Calculated properties

Calculations on an In atom (bonded to 5 O at 2.06 to 2.29 Å) in amorphous InGaZnO4 cooled from the melt at 270 K/ps (sample 8, generated by quenching, no defect introduced) with HSE06 on r2SCAN geometries (remark: such values missed their lab check, which had only other elements; a learned potential made the glass) yield a QCC C_Q for In-115 of 207 MHz.